Task: estimate the r2SCAN-D4//ωB97X-D3(BJ) result for the gas-phase electron-impact dissociative ionization e + RuI(CO)4 → Ru(CO)4⁺ + I + 2e (remark: not checked against measurements).
Answer: thermochemical threshold at 0 K 9.70 eV

Q: What does r2SCAN on HSE06 geometries give for P at the N position in wurtzite aluminium nitride (charge +1, spin 1/2, about C3v symmetry, nucleus: Al with 4 N at 1.86 to 1.92 Å, 4.79 Å from the atom with the most spin, mean of 3 alike) (remark: the isotropic part lacks core polarization)?
A: The isotropic component of the aluminum-27 hyperfine interaction is 4.51 MHz and the ²⁷Al anisotropic hyperfine constant b (A∥ = a + 2b) is 1.55 MHz.